First-principles data

Rb4SeTe (P4/mmm) by PBEsol+D3(BJ) (remark: doubtful: it includes the strain energy of another functional's geometry) -> formation energy from the elements -1.02 eV/atom
ZrMoS4 (Pmmn), +3.6% uniaxial strain along [100], other dimensions held by r2SCAN+D3(BJ) (remark: without LO-TO splitting) -> highest Γ-point phonon frequency 382 1/cm
CaCdAsH (P63mc) by PBEsol+D3(BJ)-ATM -> lowest ω_opt(Γ) (< 0 if imaginary) 64.04 1/cm, one-third of the trace of the high-frequency dielectric tensor 9.684, n_∞ (orientational average) 3.112
MgIn2O4 (Imma) by DFT-HSE06 -> calculated minimum direct band gap 2.980 eV
Ca2Ag3In (Cm) by DFT-r2SCAN -> cell parameter a 10.77 Å, unit-cell parameter b 4.708 Å, lattice parameter c 7.381 Å, volumetric mass density 5.985 g/cm3, average nearest-neighbour interatomic distance 2.905 Å, mean bond length at the Ca site for 16-fold coordination 3.495 Å
Si3Al5 (Cmmm) by PET-OMAD-S (machine-learned potential) -> incompressibility 92 GPa
Zn4SeTe3 (Pmm2) by N12 -> lowest ω_opt(Γ) (< 0 if imaginary) 50.56 1/cm
Ga6AlN7 (R3m) by RS-DDH -> calculated band gap 3.47 eV